DFT results

1. hydroxylated m-HfO2(-111) (2.3 terminal OH nm⁻², 2.3 bridging OH nm⁻²), reaction O-H* + Si2H6 → O-SiH3* + SiH4 (first ligand exchange), 1.31 nm² cell: HSE06-D3(BJ)//r2SCAN+rVV10 calculated E_gap (thin slab, incl. surface states, before reaction) 5.93 eV, E_HOMO − E_vac of the slab before the reaction step -7.75 eV, energy of the slab's lowest unoccupied state relative to the vacuum level before reaction -1.82 eV, calculated thin-slab band gap with surface states for the product surface after any gaseous product has desorbed 5.92 eV, ε_HOMO of the product slab relative to the vacuum level after removal of any volatile product -7.86 eV, E_LUMO of the reacted slab vs. vacuum (any gas-phase product removed) -1.94 eV
2. α-cristobalite SiO2(101) at a hydroxyl coverage of 4.9 nm⁻² (one OH per silanol Si), reaction O-Zr(NEtMe)3* + H2S → O-Zr(NEtMe)2(SH)* + HNEtMe (co-reactant's ligand exchange; following O-H* + Zr(NEtMe)4 → O-Zr(NEtMe)3* + HNEtMe; the grafted Zr is bonded to one O and one OH of the surface), 1.63 nm² cell: HSE06-D3(BJ)//r2SCAN+rVV10 calculated E_gap (thin slab, incl. surface states, before reaction) 4.36 eV, E_HOMO − E_vac of the slab before the reaction step -5.38 eV, energy of the slab's lowest unoccupied state relative to the vacuum level before reaction -1.03 eV, calculated thin-slab band gap with surface states for the product surface after any gaseous product has desorbed 4.51 eV, ε_HOMO of the product slab relative to the vacuum level after removal of any volatile product -6.06 eV, E_LUMO of the reacted slab vs. vacuum (any gas-phase product removed) -1.55 eV